{"formula": "yttrium fluoride YF₃", "sg": "P3̄c1", "case": "point defect In_Y, 1 in every 6 substituted", "xc": "HSE06", "calculated largest energy gap near the Fermi level [eV]": 7.308, "calculated E_gap (HOMO-LUMO) [eV]": 7.308}
{"formula": "β-CsBiS2", "sg": "P21/c", "case": "neutral Cs vacancy, 32-atom cell", "xc": "HSE06", "calculated largest energy gap near the Fermi level [eV]": 1.584, "calculated E_gap (HOMO-LUMO) [eV]": 0.369, "M_tot per cell [μ_B]": 0.999, "maximum local spin moment [μ_B]": 0.124, "experiment": "undoped CsBiS2 (β, CsSbS2 type, P21/c): band gap 1.43 eV"}
{"formula": "CN", "sg": "Pnnm", "xc": "MVS", "calculated largest energy gap near the Fermi level [eV]": 4.139, "calculated E_gap (HOMO-LUMO) [eV]": 4.139}
{"formula": "Ag₂Hg₇P₈Br₆", "sg": "C2/m", "case": "point defect Pd_Ag, 1 in every 4 substituted", "xc": "GGA-PBEsol", "calculated largest energy gap near the Fermi level [eV]": 0.356, "calculated E_gap (HOMO-LUMO) [eV]": 0.000}